Computed values

Within r2SCAN, Cu₂HgSiTe₂S₂ in C2 is found to have an E_f of -0.29 eV/atom. RhAsSe in Pca2₁ was studied in r2SCAN+rVV10, where its E_f equals -0.68 eV/atom. Within r2SCAN, Co4Si3P in R3 is found to have a magnetic moment of 0.00 μB per atom. Be3WO4N4F4 in Pna21 was studied in r2SCAN, where its volumetric mass density equals 3.21 g/cm3, its energy above the convex hull of competing phases equals 36 meV/atom and its cohesion energy equals 5.57 eV/atom. Measurements on As2S3 (amorphous) find a shear modulus of 6.24 GPa (glass, listed for glass transition range). Measurements on As2S3 (amorphous, glass) find a Young's modulus of 16 GPa. As₂S₃ in P6₃cm was studied in r2SCAN+rVV10, where its rigidity modulus equals 11 GPa and its elastic modulus (E) equals 26 GPa. Within r2SCAN+rVV10, MgAlSbTe in Pc is found to have an E_f of -0.58 eV/atom. As measured, PbS (Fm-3m) has a band gap of 0.41 eV (cubic, 298 K). Within HSE06, galena (PbS) is found to have a theoretical band gap of 0.81 eV. Within r2SCAN, LiSr4GdAg6(AsO4)6 in P-1 (remark: the magnetic order is undecided) is found to have a maximum on-site magnetic moment of 6.86 μ_B, a net magnetization of 0.13 T and an energy by which FM order is favored over the best competing order of 0.0 meV per magnetic atom. CsTa₁₆C₈P₄Se₈ in P6̄m2 was studied in r2SCAN, where its rigidity modulus equals 32 GPa and its elastic modulus (E) equals 82 GPa. MgBe₃Te₄ in I4̄2m was studied in HSE06, where its theoretical minimum direct energy gap equals 2.73 eV. Within r2SCAN, Al₂₃Ge₆MoO₄₈ in Pm is found to have an E_f of -2.89 eV/atom. Er₃O₄I in P4/mmm was studied in r2SCAN (remark: 4f moments left out), where its magnetic moment equals 0.00 μB per atom. Within HSE06, TlSrPb₂SnV₃O₁₂ in P1̄ is found to have a magnetic moment of 0.00 μB per atom. Ac3AlTe6 in Cmc21 was studied in r2SCAN, where its magnetic moment equals 0.00 μB per atom. Within r2SCAN, TiV2Tc2Co in P-3m1 is found to have an average energy of a set of vacancies of 2.91 eV. Within r2SCAN, TlAl₃N₄ in Pmn2₁ is found to have a magnetic moment of 0.00 μB per atom.